First-principles data

At the SCAN level, Hf2NbTe6 (P-31m) (remark: doubtful: it includes the strain energy of another functional's geometry) shows an energy of mixing from HfTe2 and NbTe2 in the P-3m1 structure of 36.64 meV/atom.